DFT results

wurtzite gallium mononitride, Fe–Cd defect pair (Fe_Ga–Cd_Ga), charge 0, spin 2, about C1 symmetry, nucleus: Ga with 4 N at 1.93 to 1.97 Å, 3.19 Å from the atom with the most spin by r2SCAN on HSE06 geometries -> quadrupole coupling eQVzz/h of ⁶⁹Ga 10.3 MHz, net spin on the atom (in its Voronoi cell) 0.012 electrons
beta-Ga2O3 in C2/m, vanadium (V, which isn't a vacancy) on Ga's site, charge +1, spin 1/2, on the Ga site with 6 O at a mean 2.00 Å, about Cs symmetry, nucleus: Ga with 4 O at 1.82 to 1.89 Å, 3.34 Å from the atom with the most spin, mean of 2 alike by HSE06 (remark: the sign means little, as η is near 1) -> quadrupole coupling eQVzz/h of ⁶⁹Ga 24.3 MHz, field-gradient asymmetry η 0.91